DFT results

At the HSE06 on r2SCAN geometries level, an O atom (neighbours Ga at 1.87 Å (which has 4 O), Ga at 2.04 Å (5 O), Zn at 2.24 Å (5 O), In at 2.25 Å (6 O), Zn at 2.48 Å (3 O); 3.72 Å from the defect) at an O vacancy (charge 0; the missing O was bonded to 1 In and 2 Zn; nearest metals Zn at 1.4 Å, In at 1.7 Å, Zn at 1.8 Å, In at 3.2 Å and Zn at 3.5 Å) in a-InGaZnO4 cooled at a rate of 270 × 10¹² K/s (remark: such values missed their lab check; a learned potential made the glass; the structure isn't a minimum in HSE06) shows a nuclear quadrupole coupling constant C_Q of ¹⁷O of 3.88 MHz and a quadrupole asymmetry parameter η of 0.47.